Simulation summary

We ran r²SCAN on a Zn atom (neighbours O at 1.91, 1.99, 2.19, 2.22 and 2.39 Å; H at 2.02 Å; nearest metal Ga at 2.83 Å; 2.02 Å from the defect) at interstitial H (charge 0; as H on metal; nearest metals Zn at 1.7 Å, Zn at 2.0 Å, Zn at 3.0 Å, Zn at 3.2 Å and In at 3.3 Å) in amorphous 1:1:4 indium-gallium-zinc oxide (remark: a learned potential made the glass; the structure isn't a minimum in HSE06; the isotropic part lacks core polarization; this form is never the stable one in HSE06) and found that its isotropic ⁶⁷Zn hyperfine coupling is -32.4 MHz, its principal ⁶⁷Zn hyperfine value (smallest in size) is -26.1 MHz, its principal ⁶⁷Zn hyperfine value (middle in size) is -31.1 MHz and its principal ⁶⁷Zn hyperfine value (largest in size) is -40.0 MHz.
When a Zn atom (neighbours O at 1.93, 2.07 and 2.17 Å; H at 1.59 Å; nearest metal Ga at 2.72 Å; 1.59 Å from the defect) at an O vacancy holding one H (charge 0; as H on metal; the missing O was bonded to 1 Ga and 2 Zn; nearest metals Ga at 1.7 Å, Zn at 1.8 Å, Zn at 2.2 Å, Zn at 2.6 Å and Ga at 3.2 Å) in amorphous In-Ga-Zn oxide (In:Ga:Zn = 1:3:6) is calculated with HSE06 on r2SCAN geometries (remark: not checked against measurements; a learned potential made the glass; the isotropic part lacks core polarization; this form is never the stable one in HSE06), the isotropic ⁶⁷Zn hyperfine coupling is -22.6 MHz, the principal ⁶⁷Zn hyperfine value (smallest in size) is -11.7 MHz, the principal ⁶⁷Zn hyperfine value (middle in size) is -24.7 MHz and the principal ⁶⁷Zn hyperfine value (largest in size) is -31.4 MHz.
We ran HSE06 on r2SCAN geometries on a Zn atom (neighbours O at 1.86, 1.88 and 1.91 Å; nearest metal Ga at 3.06 Å; 4.64 Å from the defect) at an O vacancy holding two H (charge +1; as H2; the missing O was bonded to 1 Ga and 2 Zn; nearest metals Ga at 1.8 Å, Zn at 2.6 Å, Zn at 2.8 Å, In at 3.1 Å and Ga at 3.7 Å) in InGaZnO₄ in a low-density amorphous state at 4.75 g/cm³ (remark: not checked against measurements; a learned potential made the glass; the structure isn't a minimum in HSE06; the isotropic part lacks core polarization; this form is never the stable one in HSE06) and found that its isotropic ⁶⁷Zn hyperfine coupling is 17.2 MHz, its principal ⁶⁷Zn hyperfine value (smallest in size) is 16.4 MHz, its principal ⁶⁷Zn hyperfine value (middle in size) is 16.9 MHz and its principal ⁶⁷Zn hyperfine value (largest in size) is 18.2 MHz.
We ran HSE06 on r2SCAN geometries on the metal with the most spin at interstitial H (charge 0; with a neutral H atom or a hole on O) in amorphous gallium zinc oxide with an atomic Ga:Zn ratio of 1:1 (remark: a learned potential made the glass; the isotropic part lacks core polarization; such forms are almost never the stable ones; some sites aren't minima in HSE06; some sites ionize in HSE06) and found that its isotropic ⁶⁷Zn hyperfine coupling (mean over 8 sites where that is Zn) is -22.0 MHz, its isotropic ⁶⁷Zn hyperfine coupling (lowest of 8 sites where that is Zn) is -46.0 MHz, its isotropic ⁶⁷Zn hyperfine coupling (highest of 8 sites where that is Zn) is 37.0 MHz and its scatter (1σ) of the isotropic ⁶⁷Zn hyperfine coupling (over 8 sites where that is Zn) is 29 MHz.
We ran HSE06 on r2SCAN geometries on a Zn atom (neighbours O at 1.91, 1.97, 1.97 and 2.02 Å; nearest metal Zn at 2.74 Å; 4.38 Å from the defect) at an O vacancy (charge +1; the missing O was bonded to 2 Ga and 1 Zn; nearest metals Ga at 1.7 Å, Ga at 1.7 Å, Zn at 2.2 Å, Zn at 2.7 Å and Zn at 3.6 Å) in amorphous gallium zinc oxide with an atomic Ga:Zn ratio of 1:2 (remark: not checked against measurements; a learned potential made the glass; the isotropic part lacks core polarization; this form is never the stable one in HSE06) and found that its isotropic ⁶⁷Zn hyperfine coupling is 4.8 MHz, its principal ⁶⁷Zn hyperfine value (smallest in size) is 4.1 MHz, its principal ⁶⁷Zn hyperfine value (middle in size) is 4.2 MHz and its principal ⁶⁷Zn hyperfine value (largest in size) is 6.2 MHz.
We ran LAK on r2SCAN geometries on a Zn atom (neighbours O at 1.89, 1.90 and 1.92 Å; H at 1.64 and 1.96 Å; nearest metal Zn at 2.90 Å; 1.64 Å from the defect) at an O vacancy holding two H (charge +1; as two H on metals; the missing O was bonded to 2 Ga and 2 Zn; nearest metals Ga at 2.0 Å, Zn at 2.0 Å, Zn at 2.3 Å, Ga at 2.4 Å and Ga at 3.3 Å) in amorphous Ga-Zn oxide (Ga:Zn = 5:1) (remark: a learned potential made the glass; the isotropic part lacks core polarization; this form is never the stable one in HSE06) and found that its isotropic ⁶⁷Zn hyperfine coupling is -81.0 MHz, its principal ⁶⁷Zn hyperfine value (smallest in size) is -58.0 MHz, its principal ⁶⁷Zn hyperfine value (middle in size) is -76.0 MHz and its principal ⁶⁷Zn hyperfine value (largest in size) is -107 MHz.
When a Zn atom (neighbours O at 2.00, 2.06, 2.13 and 2.17 Å; H at 1.85 Å; nearest metal Ga at 3.01 Å; 1.85 Å from the defect) at interstitial H (charge 0; as H on metal; nearest metals Zn at 1.9 Å, Zn at 2.5 Å, Ga at 2.5 Å, Zn at 2.7 Å and Ga at 3.0 Å) in amorphous 1:3:2 indium-gallium-zinc oxide is calculated with HSE06 on r2SCAN geometries (remark: a learned potential made the glass; the structure isn't a minimum in HSE06; the isotropic part lacks core polarization; this form is never the stable one in HSE06), the isotropic ⁶⁷Zn hyperfine coupling is -12.1 MHz, the principal ⁶⁷Zn hyperfine value (smallest in size) is 3.9 MHz, the principal ⁶⁷Zn hyperfine value (middle in size) is -18.0 MHz and the principal ⁶⁷Zn hyperfine value (largest in size) is -22.3 MHz.
When a Zn atom (neighbours O at 1.91, 1.93 and 1.95 Å; nearest metal Zn at 2.88 Å; 2.29 Å from the defect) at an O vacancy (charge +1; the missing O was bonded to 2 In and 1 Zn; nearest metals In at 2.0 Å, In at 2.1 Å, Zn at 2.3 Å, Zn at 2.9 Å and Ga at 3.6 Å) in amorphous 2:1:2 indium-gallium-zinc oxide is calculated with HSE06 on r2SCAN geometries (remark: not checked against measurements; a learned potential made the glass; it may ionize in a larger cell; the isotropic part lacks core polarization; this form is never the stable one in HSE06), the isotropic ⁶⁷Zn hyperfine coupling is 39.0 MHz, the principal ⁶⁷Zn hyperfine value (smallest in size) is 36.0 MHz, the principal ⁶⁷Zn hyperfine value (middle in size) is 36.1 MHz and the principal ⁶⁷Zn hyperfine value (largest in size) is 44.9 MHz.
We ran r²SCAN on a Zn atom (neighbours O at 1.94, 1.95, 1.98 and 2.02 Å; nearest metal Zn at 2.90 Å; 4.73 Å from the defect) at an O vacancy holding one H (charge 0; as H on metal; the missing O was bonded to 1 Ga and 3 Zn; nearest metals Ga at 1.6 Å, Zn at 2.0 Å, Zn at 2.1 Å, Zn at 2.8 Å and Ga at 3.2 Å) in amorphous gallium zinc oxide with an atomic Ga:Zn ratio of 1:5 (remark: not checked against measurements; a learned potential made the glass; the isotropic part lacks core polarization; this form is never the stable one in HSE06) and found that its isotropic ⁶⁷Zn hyperfine coupling is 8.8 MHz, its principal ⁶⁷Zn hyperfine value (smallest in size) is 8.2 MHz, its principal ⁶⁷Zn hyperfine value (middle in size) is 8.4 MHz and its principal ⁶⁷Zn hyperfine value (largest in size) is 9.7 MHz.
We ran LAK on r2SCAN geometries on a Zn atom (neighbours O at 1.90, 1.95 and 2.03 Å; nearest metal Zn at 2.66 Å; 2.04 Å from the defect) at an O vacancy (charge +1; the missing O was bonded to 1 In and 3 Zn; nearest metals Zn at 2.0 Å, Zn at 2.2 Å, In at 2.4 Å, Zn at 2.8 Å and Zn at 3.4 Å) in amorphous In-Zn oxide (In:Zn = 1:3) (remark: not checked against measurements; a learned potential made the glass; it may ionize in a larger cell; the isotropic part lacks core polarization; this form is never the stable one in HSE06) and found that its isotropic ⁶⁷Zn hyperfine coupling is 97.0 MHz, its principal ⁶⁷Zn hyperfine value (smallest in size) is 87.0 MHz, its principal ⁶⁷Zn hyperfine value (middle in size) is 97.0 MHz and its principal ⁶⁷Zn hyperfine value (largest in size) is 105 MHz.
When a Zn atom (neighbours O at 1.86, 1.91, 1.98 and 2.09 Å; H at 1.81 Å; nearest metal In at 2.90 Å; 1.81 Å from the defect) at interstitial H (charge 0; as H on metal; nearest metals Zn at 1.8 Å, In at 2.0 Å, Zn at 2.8 Å, Zn at 2.9 Å and Zn at 3.0 Å) in amorphous In-Zn oxide (In:Zn = 1:5) is calculated with r²SCAN (remark: a learned potential made the glass; the structure isn't a minimum in HSE06; the isotropic part lacks core polarization; this form is never the stable one in HSE06), the isotropic ⁶⁷Zn hyperfine coupling is -52.0 MHz, the principal ⁶⁷Zn hyperfine value (smallest in size) is -37.8 MHz, the principal ⁶⁷Zn hyperfine value (middle in size) is -51.8 MHz and the principal ⁶⁷Zn hyperfine value (largest in size) is -66.4 MHz.
When a Zn atom (neighbours O at 1.93, 1.96 and 1.97 Å; nearest metal In at 3.07 Å; 1.89 Å from the defect) at an O vacancy (charge +1; the missing O was bonded to 2 In and 3 Zn; nearest metals Zn at 1.9 Å, In at 2.2 Å, Zn at 2.4 Å, Zn at 2.6 Å and In at 2.6 Å) in amorphous indium zinc oxide with an atomic In:Zn ratio of 1:1 is calculated with LAK on r2SCAN geometries (remark: not checked against measurements; a learned potential made the glass; it may ionize in a larger cell; the isotropic part lacks core polarization; this form is never the stable one in HSE06), the isotropic ⁶⁷Zn hyperfine coupling is 129 MHz, the principal ⁶⁷Zn hyperfine value (smallest in size) is 118 MHz, the principal ⁶⁷Zn hyperfine value (middle in size) is 122 MHz and the principal ⁶⁷Zn hyperfine value (largest in size) is 146 MHz.
We ran HSE06 on r2SCAN geometries on a Zn atom (neighbours O at 1.90, 1.94, 1.99 and 2.03 Å; nearest metal Ga at 3.04 Å; 2.77 Å from the defect) at interstitial H (charge 0; as H on metal; nearest metals Zn at 1.7 Å, Zn at 2.8 Å, Ga at 3.2 Å, Ga at 3.3 Å and Ga at 3.4 Å) in amorphous gallium zinc oxide with an atomic Ga:Zn ratio of 2:1 (remark: a learned potential made the glass; the isotropic part lacks core polarization; this form is never the stable one in HSE06) and found that its isotropic ⁶⁷Zn hyperfine coupling is -10.9 MHz, its principal ⁶⁷Zn hyperfine value (smallest in size) is -10.4 MHz, its principal ⁶⁷Zn hyperfine value (middle in size) is -10.9 MHz and its principal ⁶⁷Zn hyperfine value (largest in size) is -11.6 MHz.
When a Zn atom (neighbours O at 1.90, 1.93, 1.99 and 2.14 Å; H at 1.70 Å; nearest metal Zn at 3.02 Å; 1.7 Å from the defect) at interstitial H (charge 0; as H on metal; nearest metals Zn at 1.7 Å, In at 2.0 Å, Zn at 2.3 Å, In at 2.8 Å and In at 2.9 Å) in amorphous indium zinc oxide with an atomic In:Zn ratio of 1:2 is calculated with LAK on r2SCAN geometries (remark: a learned potential made the glass; the structure isn't a minimum in HSE06; the isotropic part lacks core polarization; this form is never the stable one in HSE06), the isotropic ⁶⁷Zn hyperfine coupling is -49.8 MHz, the principal ⁶⁷Zn hyperfine value (smallest in size) is -32.5 MHz, the principal ⁶⁷Zn hyperfine value (middle in size) is -49.5 MHz and the principal ⁶⁷Zn hyperfine value (largest in size) is -67.5 MHz.
We ran LAK on r2SCAN geometries on a Zn atom (neighbours O at 1.94, 1.94, 2.02 and 2.04 Å; nearest metal Zn at 3.04 Å; 4.36 Å from the defect) at interstitial H (charge 0; as H on metal; nearest metals Zn at 1.7 Å, In at 2.5 Å, Zn at 3.1 Å, In at 3.1 Å and In at 3.3 Å) in amorphous 5:1:6 indium-gallium-zinc oxide (remark: a learned potential made the glass; the structure isn't a minimum in HSE06; the isotropic part lacks core polarization; this form is never the stable one in HSE06) and found that its isotropic ⁶⁷Zn hyperfine coupling is -3.8 MHz, its principal ⁶⁷Zn hyperfine value (smallest in size) is -1.8 MHz, its principal ⁶⁷Zn hyperfine value (middle in size) is -4.1 MHz and its principal ⁶⁷Zn hyperfine value (largest in size) is -5.5 MHz.
We ran r²SCAN on a Zn atom (neighbours O at 1.97, 1.98, 2.13 and 2.27 Å; nearest metal In at 3.04 Å; 2.03 Å from the defect) at an O vacancy (charge +1; the missing O was bonded to 3 In and 1 Zn; nearest metals Zn at 2.0 Å, In at 2.1 Å, In at 2.5 Å, In at 3.0 Å and Zn at 3.6 Å) in amorphous 4:2:3 indium-gallium-zinc oxide (remark: not checked against measurements; a learned potential made the glass; it may ionize in a larger cell; the isotropic part lacks core polarization; this form is never the stable one in HSE06) and found that its isotropic ⁶⁷Zn hyperfine coupling is 113 MHz, its principal ⁶⁷Zn hyperfine value (smallest in size) is 109 MHz, its principal ⁶⁷Zn hyperfine value (middle in size) is 111 MHz and its principal ⁶⁷Zn hyperfine value (largest in size) is 118 MHz.
We ran HSE06 on r2SCAN geometries on a Zn atom (neighbours O at 1.89, 1.95 and 1.99 Å; nearest metal In at 2.80 Å; 1.53 Å from the defect) at an O vacancy (charge +1; the missing O was bonded to 1 In and 2 Zn; nearest metals Zn at 1.5 Å, In at 2.0 Å, Zn at 2.6 Å, Zn at 3.3 Å and Zn at 3.4 Å) in amorphous 2:1:3 indium-gallium-zinc oxide (remark: not checked against measurements; a learned potential made the glass; it may ionize in a larger cell; the isotropic part lacks core polarization; this form is never the stable one in HSE06) and found that its isotropic ⁶⁷Zn hyperfine coupling is 70.6 MHz, its principal ⁶⁷Zn hyperfine value (smallest in size) is 62.4 MHz, its principal ⁶⁷Zn hyperfine value (middle in size) is 66.6 MHz and its principal ⁶⁷Zn hyperfine value (largest in size) is 82.8 MHz.
When a Zn atom (neighbours O at 1.98, 2.00, 2.01 and 2.06 Å; H at 1.84 Å; nearest metal In at 2.91 Å; 1.84 Å from the defect) at interstitial H (charge 0; as H on metal; nearest metals Zn at 1.8 Å, In at 2.3 Å, In at 2.8 Å, Zn at 3.0 Å and Ga at 3.1 Å) in amorphous In-Ga-Zn oxide (In:Ga:Zn = 3:1:2) is calculated with HSE06 on r2SCAN geometries (remark: a learned potential made the glass; the structure isn't a minimum in HSE06; the isotropic part lacks core polarization; this form is never the stable one in HSE06), the isotropic ⁶⁷Zn hyperfine coupling is -41.6 MHz, the principal ⁶⁷Zn hyperfine value (smallest in size) is -30.6 MHz, the principal ⁶⁷Zn hyperfine value (middle in size) is -44.1 MHz and the principal ⁶⁷Zn hyperfine value (largest in size) is -50.2 MHz.